First-principles data

DFT-r2SCAN run on amorphous ternary oxide containing indium and zinc in a mole ratio of 1 to 2, O atom (bonded to 2 In and 3 Zn; 3.34 Å from the defect) at an O vacancy (charge +2; the missing O was bonded to 3 In and 2 Zn; nearest metals Zn at 2.2 Å, In at 2.4 Å, In at 2.4 Å, Zn at 2.4 Å and In at 2.6 Å) (remark: such values missed their lab check; a learned potential made the glass) finished: ¹⁷O NMR quadrupolar coupling parameter C_Q = 2.18 MHz, EFG asymmetry parameter η = 0.51
LAK on r²SCAN geometries run on amorphous In-Ga-Zn oxide (In:Ga:Zn = 1:3:2), O atom (bonded to 1 In, 2 Ga and 1 Zn; to 2 Ga and 1 Zn without the defect; 3.89 Å from the defect) at an O vacancy (charge +2; the missing O was bonded to 3 Ga; nearest metals Ga at 2.3 Å, Ga at 2.6 Å, Ga at 2.8 Å, Ga at 2.8 Å and Zn at 2.9 Å) (remark: such values missed their lab check; a learned potential made the glass) finished: ¹⁷O NMR quadrupolar coupling parameter C_Q = 3.89 MHz
HSE06 on r²SCAN geometries run on amorphous ternary oxide containing gallium and zinc in a mole ratio of 1 to 2, O atom (bonded to 2 Ga and 1 Zn; 3.27 Å from the defect) at an O vacancy (charge 0; the missing O was bonded to 1 Ga and 2 Zn; nearest metals Zn at 1.4 Å, Ga at 1.5 Å, Zn at 2.2 Å, Ga at 3.2 Å and Ga at 3.5 Å) (remark: such values missed their lab check; a learned potential made the glass; the sign means little, as η is near 1) finished: ¹⁷O NMR quadrupolar coupling parameter C_Q = 5.06 MHz
HSE06 on r²SCAN geometries run on InGaZnO₄ (amorphous, low density, 5.24 g/cm³), O atom (bonded to 2 In and 1 Ga; 2.75 Å from the defect) at interstitial H (charge -1; as H on metal; nearest metals Zn at 1.6 Å, In at 2.0 Å, Ga at 2.9 Å, Ga at 3.1 Å and In at 3.3 Å) (remark: such values missed their lab check; a learned potential made the glass; usually not the lowest form at this charge) finished: ¹⁷O NMR quadrupolar coupling parameter C_Q = 5.02 MHz
r²SCAN with semicore states run on amorphous In-Ga oxide (In:Ga = 3:1), O atom (bonded to 3 In and 1 Ga at 1.93 to 2.29 Å), defect-free, quenched sample 4 (remark: such values missed their lab check; a learned potential made the glass) finished: ¹⁷O NMR quadrupolar coupling parameter C_Q = 2.67 MHz
r²SCAN with semicore states run on amorphous In-Ga-Zn oxide (In:Ga:Zn = 2:2:1), O atom (bonded to 2 In, 1 Ga and 1 Zn at 1.94 to 2.23 Å), defect-free, quenched sample 2 (remark: such values missed their lab check; a learned potential made the glass) finished: ¹⁷O NMR quadrupolar coupling parameter C_Q = -1.78 MHz
DFT-r2SCAN run on amorphous mixed oxide of indium, gallium and zinc in the atomic proportions 3:1:2, O atom (bonded to 3 In and 1 Zn; 3.17 Å from the defect) at an O vacancy (charge 0; the missing O was bonded to 3 In; nearest metals In at 1.8 Å, In at 1.8 Å, In at 2.1 Å, Ga at 3.6 Å and Zn at 3.7 Å) (remark: such values missed their lab check; a learned potential made the glass) finished: ¹⁷O NMR quadrupolar coupling parameter C_Q = 1.84 MHz, EFG asymmetry parameter η = 0.79
HSE06 on r²SCAN geometries run on amorphous Ga-Zn oxide (Ga:Zn = 2:1), O atom (bonded to 2 Ga and 1 Zn; 2.93 Å from the defect) at an O vacancy (charge +2; the missing O was bonded to 3 Ga; nearest metals Ga at 2.4 Å, Ga at 2.5 Å, Ga at 2.6 Å, Ga at 2.8 Å and Zn at 3.0 Å) (remark: such values missed their lab check; a learned potential made the glass; includes a lasting rearrangement of the glass) finished: ¹⁷O NMR quadrupolar coupling parameter C_Q = 5.86 MHz
r²SCAN with semicore states run on amorphous mixed oxide of indium, gallium and zinc in the atomic proportions 1:1:4, O atom (bonded to 1 Ga and 3 Zn at 1.87 to 2.06 Å), defect-free, quenched sample 2 (remark: such values missed their lab check; a learned potential made the glass) finished: ¹⁷O NMR quadrupolar coupling parameter C_Q = -2.79 MHz
DFT-r2SCAN run on amorphous mixed oxide of indium, gallium and zinc in the atomic proportions 4:2:3, O atom (bonded to 1 In and 3 Zn; 2.56 Å from the defect) at an O vacancy holding two H (charge 0; as two H on metals; the missing O was bonded to 3 In; nearest metals In at 1.9 Å, In at 2.2 Å, In at 2.3 Å, Zn at 2.9 Å and Zn at 3.2 Å) (remark: such values missed their lab check; a learned potential made the glass) finished: ¹⁷O NMR quadrupolar coupling parameter C_Q = -2.32 MHz, EFG asymmetry parameter η = 0.17
LAK on r²SCAN geometries run on amorphous mixed oxide of indium, gallium and zinc in the atomic proportions 1:3:6, O atom (bonded to 1 In, 1 Ga and 2 Zn at 1.85 to 2.35 Å), defect-free, quenched sample 1 (remark: such values missed their lab check; a learned potential made the glass) finished: ¹⁷O NMR quadrupolar coupling parameter C_Q = -2.73 MHz
r²SCAN with semicore states run on amorphous mixed oxide of indium, gallium and zinc in the atomic proportions 1:1:2, O atom (bonded to 3 In at 2.07 to 2.13 Å), defect-free, quenched sample 2 (remark: such values missed their lab check; a learned potential made the glass) finished: ¹⁷O NMR quadrupolar coupling parameter C_Q = 2.70 MHz
DFT-r2SCAN run on amorphous mixed oxide of indium, gallium and zinc in the atomic proportions 1:2:1, O atom (bonded to 3 Ga; 3.35 Å from the defect) at interstitial H (charge +1; as a hydroxyl; nearest metals In at 2.5 Å, Ga at 2.5 Å, In at 2.6 Å, Ga at 3.0 Å and Ga at 3.0 Å) (remark: such values missed their lab check; a learned potential made the glass; includes a lasting rearrangement of the glass) finished: ¹⁷O NMR quadrupolar coupling parameter C_Q = 5.38 MHz, EFG asymmetry parameter η = 0.45
DFT-r2SCAN run on amorphous ternary oxide containing indium and zinc in a mole ratio of 1 to 1, O atom (of a hydroxyl; neighbours Zn at 2.04 Å (which has 4 O), Zn at 2.12 Å (4 O), Zn at 2.21 Å (5 O); H at 0.972 Å; 0.97 Å from the defect) at interstitial H (charge -1; as a hydroxyl; nearest metals Zn at 2.4 Å, Zn at 2.6 Å, Zn at 2.7 Å, Zn at 2.7 Å and Zn at 2.9 Å) (remark: such values missed their lab check; a learned potential made the glass; it may ionize in a larger cell; metals trap two of the electrons, and in HSE06 such forms are almost never as stable as charge +1; includes a lasting rearrangement of the glass) finished: ¹⁷O NMR quadrupolar coupling parameter C_Q = -5.87 MHz, EFG asymmetry parameter η = 0.78
HSE06 on r²SCAN geometries run on amorphous In-Ga-Zn oxide (In:Ga:Zn = 3:2:1), O atom (bonded to 3 In and 1 Zn; 3.08 Å from the defect) at interstitial H (charge -1; as a hydroxyl; nearest metals Ga at 2.3 Å, Zn at 2.5 Å, Ga at 2.6 Å, In at 2.8 Å and In at 2.8 Å) (remark: such values missed their lab check; a learned potential made the glass; metals trap two of the electrons, and in HSE06 such forms are almost never as stable as charge +1; includes a lasting rearrangement of the glass) finished: ¹⁷O NMR quadrupolar coupling parameter C_Q = 3.18 MHz
LAK on r²SCAN geometries run on amorphous mixed oxide of indium, gallium and zinc in the atomic proportions 2:1:1, O atom (bonded to 2 In and 2 Zn at 1.96 to 2.18 Å), defect-free, quenched sample 4 (remark: such values missed their lab check; a learned potential made the glass) finished: ¹⁷O NMR quadrupolar coupling parameter C_Q = 1.63 MHz